When HfSnO4 [Cmmm] is calculated with r2SCAN, quasi-harmonic to first order, the thermal expansion coefficient along the c axis at 300 K calculated with r2SCAN is 4.9 ppm/°C.